Computed values

formula & symmetry & system & functional & D(E) averaged from about 0.4 eV below to about 0.4 eV above E$_{F}$ [states/eV per atom] \\
\hline
Mg$_{2}$Pt$_{6}$B & Fm-3m & - & sX-LDA & 0.290 \\
RuPt$_{4}$NiGe$_{4}$ & Amm2 & neutral V$_{\mathrm{Ge}}$ center (next to 1 Ni and 6 Pt), 30-atom supercell & HISS & 0.245 \\